TiW2Re (No. 71), (015) facet; DFT-r2SCAN; surface energy γ 3.6 J/m^2
ZnFe(CO3)2 (No. 148); r2SCAN+U; net spin moment 0.0 Bohr magnetons per atom
SrFe2As2 (No. 139); DFT-r2SCAN; formation enthalpy -0.6 eV/atom
SrPd4As2 (P42/mnm); DFT-r2SCAN; bulk elastic modulus 120 GPa